DFT results

the trigonal FeCo3 (10-10) surface (space group P-3m1, no. 164) (6.4 Å film) was studied in HSE, where its magnetic moment equals 2.18 μ_B/atom.
Within GGA-PBEsol, orthorhombic V3WO8 (space group Immm, no. 71) is found to have a magnetic moment of 0.38 μ_B/atom.
Within HSE, a sheet of rhombohedral CrMn3Te8 (space group R-3m, no. 166) (2 layers) is found to have a magnetic moment of 0.97 μ_B/atom.
the tetragonal Mn3B2 (101) surface (space group P4/mbm, no. 127) (7.7 Å film) was studied in AM05, where its magnetic moment equals 0.64 μ_B/atom.